Simulation summary

Al3P2As [C222], +2.4% biaxial strain in the (001) plane / PBEsol / a: 5.673 Å / cell parameter along the b axis: 17.01 Å / c lattice constant: 5.399 Å / mass per unit volume: 2.777 g/cm^3 / average nearest-neighbour interatomic distance: 2.405 Å / shortest Al–neighbor distance in the first coordination shell: 2.392 Å
EuNb2O6 [No. 123], +2% [001] uniaxial strain / PBEsol / mean atomic volume: 13.6 Å^3/atom
AuCu3Sn4 [No. 5], -0.5% equibiaxial strain in (001) / r2SCAN / a: 11.05 Å / cell parameter along the b axis: 7.259 Å / c lattice constant: 8.439 Å / mass per unit volume: 9.130 g/cm^3 / average nearest-neighbour interatomic distance: 2.597 Å / shortest Au–neighbor distance in the first coordination shell: 2.610 Å
F5Li2OSb [No. 144] / HSE06@PBE / calculated Eg^dir: 4.425 eV